Computed values

Task: estimate the PET-MAD-S 1.6 (machine-learned potential) result for Zr₂TaTiSi₄ [Pm, No. 6] (1/1 SL).
Answer: G_VRH 95.27 GPa, Young's modulus (Voigt–Reuss–Hill average) 234.7 GPa and Γ-point frequency of the computational cell's topmost phonon branch 432.2 cm^-1

Q: What does PET-OMat-S (machine-learned potential) give for Ru₄CuNi [P3̄m1, No. 164] (1/1 SL)?
A: The G_VRH is 110.8 GPa, the Young's modulus (Voigt–Reuss–Hill average) is 286.1 GPa, the C11 is 428.0 GPa, the C12 is 156.7 GPa, the C13 is 122.5 GPa and the C33 is 396.4 GPa.

Q: What does PET-OMat-S (machine-learned potential) give for Mn6InGaC2 [R-3m] (2 + 2 superlattice)?
A: The G_VRH is 67.15 GPa, the Young's modulus (Voigt–Reuss–Hill average) is 171.9 GPa, the Poisson's ratio (Voigt–Reuss–Hill average) is 0.280, the speed of sound (longitudinal, polycrystalline) is 5.327 km/s, the polycrystalline transverse sound velocity is 2.945 km/s and the Debye temperature from elastic constants is 432.2 K.

Q: What does SevenNet-0 (machine-learned potential) give for ZrSnSi4C2Ge4 [Pmm2] (1 + 1 superlattice)?
A: The G_VRH is 25.66 GPa and the Young's modulus (Voigt–Reuss–Hill average) is 70.16 GPa.